[rev-vdW-DF2] α-cristobalite SiO₂(101) slab bearing 4.9 single silanols (≡Si-OH) per square nanometer of surface, band of the symmetric C-H stretch of CH3 bonded to Si (3 modes per cell) at the reacting site before the step O-SiMe3* + ZnEt2 → O-ZnEt* + SiMe3Et (earlier: SiMe3(NMe2) binds at O-H and loses NMe2 as HNMe2), slab model with a cell area of 1.6 nm²: average interatomic distance in the bonds that stretch = 1.103 Å
[DFT-PBEsol] H–Si(100)(2×1) with one Si–H bond per dimer atom, band of the symmetric C-H stretch of CH2 bonded to C and N (3 modes per cell) at the reacting site after the step Si-H* + Hf(NEt2)4 → Si-Hf(NEt2)3* + HNEt2, slab model with a cell area of 1.2 nm² (remark: the product may have lower forms): average interatomic distance in the bonds that stretch = 1.115 Å